* TaOBr2Cl (C2/m): r2SCAN+rVV10 energy separation between the two highest valence bands 0.08 eV
* TlBi2ScO6 (R3): r2SCAN energy separation between the two highest valence bands 0.02 eV
* TlMgGaO4 (R3m): r2SCAN energy separation between the two highest valence bands 0.00 eV
* C10H9Cl2N3Zn (P-1): r2SCAN+rVV10 energy separation between the two highest valence bands 0.03 eV